First-principles data

[TiOF(H$_2$O)$_4$]⁺(aq), singlet state, octahedral geometry
functional: ωB97M-V/SMD//B3LYP-D4 with 12 explicit outer waters
total intrinsic atomic orbital charge on the outer waters: 0.48 e

aqueous [Cd(C3H3N2)(H2O)5]⁺, octahedral, singlet, ligand bound by 1 ring N; ligand, in any protonation state: pyrazole
functional: ωB97M-V/SMD//B3LYP-D4 with 12 explicit outer waters
total intrinsic atomic orbital charge on the outer waters: 0.33 e

[TiO(C$_2$H$_5$NO$_2$)(H$_2$O)$_4$]2+ in water, octahedral, singlet, ligand bound by 1 carboxyl O, protonated at amine N; ligand, in any protonation state: glycinate
functional: ωB97M-V/SMD//B3LYP-D4 with 12 explicit outer waters
total intrinsic atomic orbital charge on the outer waters: 0.62 e

[CrCl$_6$]3− in water, octahedrally coordinated, quartet spin state
functional: ωB97M-V/SMD//B3LYP-D4 with 12 explicit outer waters
total intrinsic atomic orbital charge on the outer waters: -0.66 e

[HfF$_4$(H$_2$O)$_2$] in water, singlet state, octahedral geometry
functional: ωB97M-V/SMD//B3LYP-D4 with 12 explicit outer waters
total intrinsic atomic orbital charge on the outer waters: 0.27 e

[Co(C$_3$H$_6$NO$_2$)(H$_2$O)$_4$]⁺(aq), octahedral, quartet, ligand bound by 1 amine N and 1 carboxyl O; ligand, in any protonation state: L-alaninate
functional: ωB97M-V/SMD//B3LYP-D4 with 12 explicit outer waters
total intrinsic atomic orbital charge on the outer waters: 0.25 e

aqueous [Ti(C3H2O4)(OH)3(H2O)]⁻, octahedral, singlet, ligand bound by 2 carboxyl O; ligand, in any protonation state: malonate
functional: ωB97M-V/SMD//B3LYP-D4 with 12 explicit outer waters
total intrinsic atomic orbital charge on the outer waters: -0.23 e

[Zn(NCS)(H$_2$O)$_5$]⁺(aq), octahedral, singlet, ligand bound by 1 N; ligand, in any protonation state: thiocyanate
functional: ωB97M-V/SMD//B3LYP-D4 with 12 explicit outer waters
total intrinsic atomic orbital charge on the outer waters: 0.40 e

aqueous [Ru(C6H8N3O2)(H2O)3]²⁺, octahedral, doublet, ligand bound by 1 amine N, 1 carboxyl O and 1 ring N, protonated at ring N; ligand, in any protonation state: L-histidinate
functional: ωB97M-V/SMD//B3LYP-D4 with 12 explicit outer waters
total intrinsic atomic orbital charge on the outer waters: 0.47 e

aqueous [Ge(C3H2O4)(OH)4]²⁻, trigonal bipyramidal, singlet, ligand bound by 1 carboxyl O; ligand, in any protonation state: malonate
functional: ωB97M-V/SMD//B3LYP-D4 with 12 explicit outer waters
remark: a species often fell apart among outer waters
total intrinsic atomic orbital charge on the outer waters: -0.49 e

[SnCl(OH)$_3$(H$_2$O)$_2$] in water, singlet state, octahedral geometry
functional: ωB97M-V/SMD//B3LYP-D4 with 12 explicit outer waters
total intrinsic atomic orbital charge on the outer waters: 0.00 e

[Co(CH$_2$N$_5$)(H$_2$O)$_5$]⁺(aq), octahedral, quartet, ligand bound by 1 ring N; ligand, in any protonation state: 5-aminotetrazolate
functional: ωB97M-V/SMD//B3LYP-D4 with 12 explicit outer waters
total intrinsic atomic orbital charge on the outer waters: 0.26 e